First-principles data

Compound; Symmetry; Functional; Shear modulus [GPa]; Young's modulus [GPa]
Pb2Ag4Ca3; P-6m2; r²SCAN; 24; 61
CrSbO4; P-42_1m; r2SCAN+U; 116; 295
elpasolite LaLiCs2Cl6; Fm-3m; r2SCAN+rVV10; 12.4; 32
Ni4LuB; P6/mmm; r²SCAN; 87; 225
Yb4Mg3Ga; Im-3m; r²SCAN; 25; 60
CsAu3O2; P-3m1; r2SCAN+rVV10; 6; 15
GaIrOsTi; F-43m; r²SCAN; 140; 356
In5Sc; Fmmm; r²SCAN; 20; 54
Ni2TeSe3; P2_1; r²SCAN; 50; 119
MoIrO4; P-42_1m; GGA-PBE; 90; 240
ReWTa4B4; P4/m; GGA-PBE; 202; 495
L12 PbPt3; -; GGA-PBE; 43; 118